DFT results

Within HSE06 on r²SCAN geometries, a Zn atom (bonded to 4 O at 1.88 to 2.10 Å) (the higher in coupling of 2 such) in amorphous Ga-Zn oxide (Ga:Zn = 1:2) (defect-free, quenched sample 7) (remark: such values missed their lab check; a learned potential made the glass) is found to have a ⁶⁷Zn quadrupolar coupling constant C_Q of 32.1 MHz.
Within LAK on r²SCAN geometries, a Zn atom (bonded to 3 O and 1 H; to 4 O without the defect; 1.74 Å from the defect) at an O vacancy holding two H (charge +2; as one H on metal and a hydroxyl; the missing O was bonded to 1 In and 2 Zn; nearest metals Zn at 1.9 Å, Zn at 2.0 Å, In at 2.2 Å, Zn at 2.7 Å and Zn at 3.1 Å) in amorphous In-Ga-Zn-O (In:Ga:Zn = 5:1:6) (remark: such values missed their lab check; a learned potential made the glass) is found to have a ⁶⁷Zn quadrupolar coupling constant C_Q of -30.3 MHz.
Within LAK on r²SCAN geometries, a Zn atom (bonded to 4 O; 3.55 Å from the defect) at an O vacancy (charge 0; the missing O was bonded to 3 In and 1 Zn; nearest metals In at 1.7 Å, Zn at 1.8 Å, In at 2.1 Å, In at 2.6 Å and Zn at 3.5 Å) in amorphous In-Ga-Zn-O (In:Ga:Zn = 2:1:2) (remark: such values missed their lab check; a learned potential made the glass) is found to have a ⁶⁷Zn quadrupolar coupling constant C_Q of 16.4 MHz.
A Zn atom (bonded to 5 O and 1 H; to 5 O without the defect; 1.80 Å from the defect) at interstitial H (charge -1; as H on metal; nearest metals Ga at 1.6 Å, Zn at 1.8 Å, Ga at 2.8 Å, Ga at 2.9 Å and In at 3.1 Å) in amorphous In-Ga-Zn oxide (In:Ga:Zn = 1:4:1) was studied in HSE06 on r²SCAN geometries (remark: such values missed their lab check; a learned potential made the glass; usually not the lowest form at this charge; includes a lasting rearrangement of the glass), where its ⁶⁷Zn quadrupolar coupling constant C_Q equals 11.2 MHz.
A Zn atom (bonded to 4 O; 2.40 Å from the defect) at interstitial H (charge +1; as a hydroxyl; nearest metals Zn at 2.4 Å, Zn at 2.4 Å, Zn at 2.5 Å, Zn at 2.5 Å and In at 3.0 Å) in amorphous ternary oxide containing indium and zinc in a mole ratio of 1 to 3 was studied in LAK on r²SCAN geometries (remark: such values missed their lab check; a learned potential made the glass; includes a lasting rearrangement of the glass; the sign means little, as η is near 1), where its ⁶⁷Zn quadrupolar coupling constant C_Q equals 21.9 MHz.
A Zn atom (bonded to 4 O; 3.03 Å from the defect) at an O vacancy with one H 2.2 Å away (charge -1; as H on metal; the missing O was bonded to 1 Ga and 3 Zn; the metals nearest to the vacant site are Ga at 1.5 Å, Zn at 1.7 Å, Zn at 1.8 Å, Zn at 2.0 Å and Ga at 3.3 Å) in amorphous ternary oxide containing gallium and zinc in a mole ratio of 1 to 1 was studied in HSE06 on r²SCAN geometries (remark: such values missed their lab check; a learned potential made the glass; metals trap two of the electrons; the sign means little, as η is near 1), where its ⁶⁷Zn quadrupolar coupling constant C_Q equals -24.0 MHz.
A Zn atom (bonded to 3 O; 3.54 Å from the defect) at an O vacancy with one H 4.0 Å away (charge -1; as H on metal; the missing O was bonded to 4 Zn; the metals nearest to the vacant site are In at 1.9 Å, Zn at 2.0 Å, Zn at 2.0 Å, Zn at 2.0 Å and In at 3.2 Å) in amorphous ternary oxide containing indium and zinc in a mole ratio of 1 to 5 was studied in DFT-r2SCAN (remark: such values missed their lab check; a learned potential made the glass; it may ionize in a larger cell; metals trap two of the electrons, and in HSE06 such forms are almost never as stable as charge +1), where its ⁶⁷Zn quadrupolar coupling constant C_Q equals 50.3 MHz and its electric-field-gradient (EFG) asymmetry η equals 0.53.
A Zn atom (bonded to 4 O; 2.50 Å from the defect) at interstitial H (charge -1; as a hydroxyl; nearest metals Zn at 2.4 Å, Zn at 2.5 Å, In at 2.6 Å, Ga at 2.9 Å and Ga at 3.3 Å) in amorphous In-Ga-Zn-O (In:Ga:Zn = 2:3:1) was studied in HSE06 on r²SCAN geometries (remark: such values missed their lab check; a learned potential made the glass; metals trap two of the electrons, and in HSE06 such forms are almost never as stable as charge +1; includes a lasting rearrangement of the glass), where its ⁶⁷Zn quadrupolar coupling constant C_Q equals -17.6 MHz.
Within HSE06 on r²SCAN geometries, a Zn atom (bonded to 5 O; to 4 O without the defect; 2.46 Å from the defect) at interstitial H (charge -1; as a hydroxyl; nearest metals Zn at 2.5 Å, In at 2.6 Å, In at 2.8 Å, In at 2.9 Å and In at 3.3 Å) in amorphous In-Ga-Zn-O (In:Ga:Zn = 10:1:1) (remark: such values missed their lab check; a learned potential made the glass; it may ionize in a larger cell; metals trap two of the electrons, and in HSE06 such forms are almost never as stable as charge +1) is found to have a ⁶⁷Zn quadrupolar coupling constant C_Q of -24.8 MHz.
A Zn atom (bonded to 4 O; 3.88 Å from the defect) at an O vacancy (charge 0; the missing O was bonded to 2 Ga and 2 Zn; nearest metals Ga at 1.5 Å, Zn at 1.6 Å, Zn at 2.3 Å, Ga at 2.7 Å and Ga at 3.5 Å) in amorphous In-Ga-Zn-O (In:Ga:Zn = 1:3:6) was studied in HSE06 on r²SCAN geometries (remark: such values missed their lab check; a learned potential made the glass), where its ⁶⁷Zn quadrupolar coupling constant C_Q equals -26.7 MHz.
A Zn atom (bonded to 4 O; 3.90 Å from the defect) at interstitial H (charge -1; as H on metal; nearest metals Zn at 1.7 Å, Zn at 1.8 Å, Zn at 2.8 Å, Zn at 3.3 Å and Zn at 3.4 Å) in amorphous ternary oxide containing gallium and zinc in a mole ratio of 1 to 5 was studied in HSE06 on r²SCAN geometries (remark: such values missed their lab check; a learned potential made the glass; usually not the lowest form at this charge), where its ⁶⁷Zn quadrupolar coupling constant C_Q equals -26.4 MHz.
A Zn atom (neighbours O at 1.96, 2.02, 2.02 and 2.07 Å; nearest metal Zn at 3.17 Å; 2.24 Å from the defect) at interstitial H (charge +1; as a hydroxyl; nearest metals Zn at 2.2 Å, Zn at 2.5 Å, In at 2.6 Å, In at 2.6 Å and In at 2.8 Å) in amorphous ternary oxide containing indium and zinc in a mole ratio of 1 to 2 was studied in DFT-r2SCAN (remark: such values missed their lab check; a learned potential made the glass), where its ⁶⁷Zn quadrupolar coupling constant C_Q equals -13.8 MHz and its electric-field-gradient (EFG) asymmetry η equals 0.84.
A Zn atom (bonded to 4 O at 1.91 to 2.03 Å) (the higher in coupling of 2 such) in amorphous ternary oxide containing gallium and zinc in a mole ratio of 2 to 1 (quenched, defect-free, sample ID 4) was studied in DFT-r2SCAN (remark: such values missed their lab check; a learned potential made the glass), where its ⁶⁷Zn quadrupolar coupling constant C_Q equals 23.7 MHz and its electric-field-gradient (EFG) asymmetry η equals 0.79.
Within DFT-r2SCAN, a Zn atom (bonded to 4 O; 3.78 Å from the defect) at an O vacancy holding one H (charge -1; as H on metal; the missing O was bonded to 2 In, 1 Ga and 1 Zn; nearest metals In at 2.0 Å, In at 2.2 Å, Zn at 2.5 Å, Ga at 3.0 Å and Zn at 3.1 Å) in amorphous In-Ga-Zn-O (In:Ga:Zn = 2:1:3) (remark: such values missed their lab check; a learned potential made the glass; metals trap two of the electrons, and in HSE06 such forms are almost never as stable as charge +1) is found to have a ⁶⁷Zn quadrupolar coupling constant C_Q of 19.5 MHz and an electric-field-gradient (EFG) asymmetry η of 0.81.
Within HSE06 on r²SCAN geometries, a Zn atom (bonded to 2 O and 1 H; to 3 O without the defect; 1.51 Å from the defect) at an O vacancy with one H 2.1 Å away (charge -1; as H on metal; the missing O was bonded to 1 In, 1 Ga and 1 Zn; the metals nearest to the vacant site are Zn at 1.5 Å, Ga at 1.6 Å, In at 2.4 Å, Ga at 3.1 Å and Zn at 3.3 Å) in amorphous In-Ga-Zn-O (In:Ga:Zn = 1:3:2) (remark: such values missed their lab check; a learned potential made the glass; the structure isn't a minimum in HSE06; metals trap two of the electrons, and in HSE06 such forms are almost never as stable as charge +1; the sign means little, as η is near 1) is found to have a ⁶⁷Zn quadrupolar coupling constant C_Q of -17.4 MHz.
Within LAK on r²SCAN geometries, a Zn atom (bonded to 4 O; 3.96 Å from the defect) at an O vacancy (charge 0; the missing O was bonded to 1 Ga and 3 Zn; nearest metals Ga at 1.4 Å, Zn at 1.7 Å, Zn at 1.7 Å, Zn at 2.3 Å and Zn at 3.3 Å) in amorphous In-Ga-Zn-O (In:Ga:Zn = 1:1:2) (remark: such values missed their lab check; a learned potential made the glass) is found to have a ⁶⁷Zn quadrupolar coupling constant C_Q of -21.4 MHz.
A Zn atom (bonded to 5 O; 2.75 Å from the defect) at interstitial H (charge -1; as H on metal; nearest metals In at 1.8 Å, Ga at 2.5 Å, Zn at 2.7 Å, In at 3.0 Å and Ga at 3.1 Å) in amorphous In-Ga-Zn-O (In:Ga:Zn = 3:2:1) was studied in HSE06 on r²SCAN geometries (remark: such values missed their lab check; a learned potential made the glass; usually not the lowest form at this charge), where its ⁶⁷Zn quadrupolar coupling constant C_Q equals -23.7 MHz.
A Zn atom (neighbours O at 1.94, 2.00 and 2.00 Å; H at 1.61 Å; nearest metal Ga at 2.81 Å; 1.61 Å from the defect) at an O vacancy with one H 2.2 Å away (charge -1; as H on metal; the missing O was bonded to 1 In, 1 Ga and 1 Zn; the metals nearest to the vacant site are In at 1.6 Å, Ga at 1.7 Å, Zn at 2.5 Å, Zn at 2.7 Å and Ga at 3.7 Å) in amorphous InGaZnO<sub>4</sub> (a-InGaZnO<sub>4</sub>) was studied in HSE06 on r²SCAN geometries (remark: such values missed their lab check; a learned potential made the glass; metals trap two of the electrons, and in HSE06 such forms are almost never as stable as charge +1), where its ⁶⁷Zn quadrupolar coupling constant C_Q equals 17.9 MHz and its electric-field-gradient (EFG) asymmetry η equals 0.72.
Within HSE06 on r²SCAN geometries, a Zn atom (bonded to 4 O; 3.19 Å from the defect) at interstitial H (charge -1; as H on metal; nearest metals Ga at 1.5 Å, Zn at 2.1 Å, Ga at 2.5 Å, Ga at 2.8 Å and Ga at 2.9 Å) in amorphous Ga-Zn oxide (Ga:Zn = 5:1) (remark: such values missed their lab check; a learned potential made the glass; usually not the lowest form at this charge) is found to have a ⁶⁷Zn quadrupolar coupling constant C_Q of 9.9 MHz.
A Zn atom (bonded to 4 O; 3.93 Å from the defect) at interstitial H (charge -1; as a hydroxyl; nearest metals Ga at 2.5 Å, In at 2.7 Å, In at 3.0 Å, Ga at 3.1 Å and Zn at 3.1 Å) in amorphous In-Ga-Zn-O (In:Ga:Zn = 1:2:1) was studied in LAK on r²SCAN geometries (remark: such values missed their lab check; a learned potential made the glass; it may ionize in a larger cell; metals trap two of the electrons, and in HSE06 such forms are almost never as stable as charge +1; the sign means little, as η is near 1), where its ⁶⁷Zn quadrupolar coupling constant C_Q equals -20.0 MHz.
Within LAK on r²SCAN geometries, a Zn atom (bonded to 5 O; to 4 O without the defect; 2.49 Å from the defect) at interstitial H (charge -1; as a hydroxyl; nearest metals Zn at 2.3 Å, Zn at 2.5 Å, Zn at 2.5 Å, Zn at 2.6 Å and Ga at 2.9 Å) in amorphous In-Ga-Zn-O (In:Ga:Zn = 1:1:4) (remark: such values missed their lab check; a learned potential made the glass; it may ionize in a larger cell; metals trap two of the electrons, and in HSE06 such forms are almost never as stable as charge +1; includes a lasting rearrangement of the glass) is found to have a ⁶⁷Zn quadrupolar coupling constant C_Q of 18.0 MHz.
Within DFT-r2SCAN, a Zn atom (bonded to 4 O; 3.09 Å from the defect) at an O vacancy (charge 0; the missing O was bonded to 3 In; nearest metals In at 1.9 Å, In at 2.0 Å, In at 2.5 Å, Zn at 3.0 Å and Zn at 3.1 Å) in amorphous ternary oxide containing indium and zinc in a mole ratio of 2 to 1 (remark: such values missed their lab check; a learned potential made the glass) is found to have a ⁶⁷Zn quadrupolar coupling constant C_Q of 26.4 MHz and an electric-field-gradient (EFG) asymmetry η of 0.38.
A Zn atom (bonded to 3 O; to 4 O without the defect; 1.70 Å from the defect) at an O vacancy holding one H (charge -1; as H on metal; the missing O was bonded to 1 In and 2 Zn; nearest metals Zn at 1.7 Å, In at 1.9 Å, Zn at 2.0 Å, Zn at 3.1 Å and Zn at 3.4 Å) in amorphous In-Zn oxide (In:Zn = 1:1) was studied in HSE06 on r²SCAN geometries (remark: such values missed their lab check; a learned potential made the glass; it may ionize in a larger cell; metals trap two of the electrons, and in HSE06 such forms are almost never as stable as charge +1), where its ⁶⁷Zn quadrupolar coupling constant C_Q equals 20.7 MHz.